Calculated properties

formula & symmetry & case & method & remark & result \\
\hline
Nb4 cluster adsorbed on clean NiAl(110) & - & lowest total energy among the structures sampled, no cluster-surface reaction & r2SCAN+rVV10 & this method missed its lab check & E$_b$/n relative to isolated adatoms (positive = attractive) 1.17 eV; binding energy of one atom to the rest of the adsorbed cluster, relative to an isolated adatom (positive if bound) 1.92 eV; formation energy per metal atom (reference: bulk metal) 1.29 eV; cluster binding energy per atom with respect to atoms in vacuum (> 0 if bound) 5.47 eV; fragmentation energy into adsorbed clusters of 2 and 2 atoms 2.35 eV \\
unsupported 8-cation-layer Hf$_{0.5}$Zr$_{0.5}$O$_2$ (011) slab cleaved from the monoclinic P21/c phase & - & 3 HCl adsorbed on each side of the slab per 38 Å² cell, alternating Hf and Zr cation planes & r2SCAN+rVV10 & the same calculation in HSE06 missed its lab check; some molecules are loosely bound and turn easily; sensitive to the arrangement of H; the k-mesh can miss a band edge & IE from the bulk valence band edge (higher-E$_{vac}$ face) 8.77 eV; ionization energy from the bulk VBM at the surface with the lower vacuum level 7.99 eV \\
the reaction SiH3Cl* → SiH3* + Cl* on Si-terminated NbSi2(10-12) precovered with 9.1 Cl per nm² & - & 1.53 nm² cell & harmonic transition-state theory on optB88-vdW//rev-vdW-DF2 & the same calculation in rev-vdW-DF2 missed its lab check on clean surfaces' barriers; the layer has a lower arrangement that the search missed; the barrier may be too high, as the path starts above the reactants' lowest state; the surface itself rearranges; counts from the reactant's rearranged layer; the top may be too high, as its layer is in a higher form than the reactant's; the search may have missed a lower arrangement of the layer; may include a further rebuilding of the surface & base-10 logarithm of the reaction probability per incident gas molecule at 300 °C, if not blocked by the layer -22.9 \\
bare MgO(100) surface & - & ordered monolayer of the carboxylic acid C13H26O2 (R-COOH → RCOO* + H*, R = dodecyl, H* on a surface anion) & r2SCAN+rVV10 on rev-vdW-DF2 geometries & this kind of calculation missed its lab check & molecular areal density of lowest energy per molecule (candidates 3.25, 3.79 and 4.55) 4.55 molecules/nm² \\
a-InGaZnO (In:Ga:Zn = 3:2:1) & - & In atom (bonded to 6 O; 3.40 Å from the defect) at an O vacancy with one H 3.5 Å away (charge -1; as H on metal; the missing O was bonded to 1 Ga and 3 Zn; the metals nearest to the vacant site are Zn at 1.5 Å, Ga at 1.7 Å, Zn at 2.0 Å, In at 3.3 Å and Ga at 3.5 Å) & r²SCAN & not checked against measurements; a learned potential made the glass; metals trap two of the electrons, and in HSE06 such forms are almost never as stable as charge +1; without the cell's charged background, about 0.2 eV higher per unit of positive charge; with the core hole its sign may differ & ΔE$_B$(In 1s, initial state) with respect to the pristine-film In average 0.13 eV; In 1s BE shift (initial state only, same atom, defective minus pristine) 0.11 eV \\
zinc-blende CdTe & F-43m & interstitial Ti & DD-RSH-CAM & a lower state may be missing; a charge may not be stable; a further charge may be stable; this method missed its lab check & upper limit of the stable charge-state range 3 e \\
freestanding HfO$_2$ membrane with (011) faces and 8 cation layers, derived from the polar oIII polymorph (Pca2_1) & - & polar c axis, 1 O replaced with Cl (2 Cl per O) on each face of a 37 Å² surface cell & PBEsol on r2SCAN+rVV10 geometries & not checked against measurements; includes the effect of the field from its faces' net charge; the bare film is only metastable; it may have no barrier to the lower form; only metastable & substitution energy per O replaced with 2 Cl, relative to the clean slab, with HCl as reactant and H$_2$O as by-product (negative if exothermic) -2.209 eV \\
Ta$_2$C & P$\bar{3}$m1 & Cr solute, element-rich limits at μ$_i$ = μ$_i$(pure element) or where a vacancy formation energy reaches zero, other compounds neglected & RPBE on r2SCAN geometries & the same calculation in r2SCAN missed its lab check & activation energy for Ta-vacancy-mediated diffusion at equilibrium under Ta-rich conditions, referenced to the most stable site 7.93 eV; C-rich equilibrium activation enthalpy of diffusion via V_Ta, with its most stable site as the zero of energy 6.94 eV \\
diamond (C) & - & nitrogen–beryllium defect pair (N$_{\mathrm{C}}$–Be$_{\mathrm{C}}$), charge 0, spin 1/2, about Cs symmetry, nucleus: C with 4 C at 1.53 to 1.56 Å, 2.42 Å from the atom with the most spin, mean of 2 alike & PBEsol on HSE06 geometries & - & isotropic HFCC for ¹³C 14.5 MHz; dipolar part of the ¹³C hyperfine interaction, (A∥ − A$_{iso}$)/2 4.51 MHz; net spin within the atom's Voronoi cell 0.032 electrons \\
initially bare GaN(10$\bar{1}$0) after substitution of 2.0 N per nm², each by 3 Br & - & reaction N(surface) + 3/2 Br2(g) → 3 Br(surface) + 1/2 N2(g), 0.99 nm² supercell & HSE06//r2SCAN+rVV10 & not checked against measurements & integral reaction energy at this coverage, averaged from zero coverage -4.47 eV \\
hexagonal La2O3 & P-3m1 & Ge on La's site next to a vacancy of O, charge +3, on the O site with 6 La at 2.73 Å and the O site with 4 La at 2.37 to 2.45 Å & r²SCAN & such values missed their lab check & initial-state chemical shift of the oxygen 1s binding energy for one atom 1.5 Å from the centre of the defect, referenced to the perfect lattice 0.28 eV; initial-state chemical shift of the oxygen 1s binding energy for one atom 2.3 Å from the centre of the defect, referenced to the perfect lattice 1.25 eV; initial-state chemical shift of the oxygen 1s binding energy for one atom 3.1 Å from the centre of the defect, referenced to the perfect lattice 1.26 eV; initial-state chemical shift of the oxygen 1s binding energy for one atom 3.8 Å from the centre of the defect, referenced to the perfect lattice 0.31 eV; initial-state chemical shift of the oxygen 1s binding energy for one atom 4.3 Å from the centre of the defect, referenced to the perfect lattice 0.47 eV; initial-state chemical shift of the oxygen 1s binding energy for one atom 4.6 Å from the centre of the defect, referenced to the perfect lattice 1.20 eV \\
a-InGaZnO (In:Ga:Zn = 2:1:3) & - & Zn atom (bonded to 4 O; 3.06 Å from the defect) at an O vacancy holding one H (charge -1; as H on metal; the missing O was bonded to 2 In and 2 Zn; nearest metals In at 1.4 Å, In at 2.3 Å, Zn at 2.4 Å, Zn at 3.1 Å and Zn at 3.1 Å) & r²SCAN & not checked against measurements; a learned potential made the glass; it may ionize in a larger cell; metals trap two of the electrons, and in HSE06 such forms are almost never as stable as charge +1; without the cell's charged background, about 0.2 eV higher per unit of positive charge; with the core hole its sign may differ & ΔE$_B$(Zn 1s, initial state) with respect to the pristine-film Zn average 0.31 eV; Zn 1s BE shift (initial state only, same atom, defective minus pristine) 0.09 eV \\
hydrolysis of the Ge–O bond of Ge(OH)$_3$-OSiH$_3$ (a cluster model of SiGe oxide) in aqueous solution & - & 1 M etchant, no further explicit water, direct path not via an adduct & ωB97M-V/SMD//B3LYP-D4 & this method missed its lab check & overall free-energy barrier ΔG‡ (25 °C, largest climb from the reactants or any earlier minimum) 106.5 kJ mol⁻¹; base-10 logarithm of the per-bond Eyring rate (s⁻¹) in neat water at 25 °C -5.9 \\
α-cristobalite SiO$_2$(101) slab bearing 4.9 single silanols (≡Si-OH) per square nanometer of surface & - & band of the antisymmetric Hf-Cl stretch of Cl bonded to Hf (one mode per cell) at the reacting site before the step O-HfCl3* + MeOH → O-HfCl2(OMe)* + HCl (earlier: HfCl4 binds at O-H and loses Cl as HCl), 1.6 nm² surface cell & r2SCAN+rVV10 & - & mean bond length ⟨r⟩ of the stretching bonds 2.367 Å; Cartesian interatomic force constant along the bond 12.0 eV/Å² \\
Si-Br bond cleavage in Si(SiH$_3$)$_3$-Br (cluster model of halogen-etched Si) by aqueous HF$_2$⁻ & - & 1 additional explicit water molecule(s), etchant 1 mol/L, associative pathway & B3LYP-D4/C-PCM & this method missed its lab check; rough, as its top isn't a saddle; with so few waters the barrier may be far off & free-energy increase ΔG at 25 °C between the two states identified by ωB97M-V as setting the barrier 35.3 kJ mol⁻¹ \\
zincblende GaAs & - & vacancy–silicon defect pair (V$_{\mathrm{Ga}}$–Si$_{\mathrm{Ga}}$), charge 0, spin 1, about C1 symmetry, nucleus: As with 3 Ga at 2.45 to 2.46 Å, with the most spin & DD-PBE0 on HSE06 geometries & the ground state is unsure; the isotropic part lacks core polarization & A$_{iso}$(⁷⁵As) 110 MHz; ⁷⁵As dipolar hyperfine coupling A$_{dip}$ (A∥ = A$_{iso}$ + 2A_dip) 73.8 MHz \\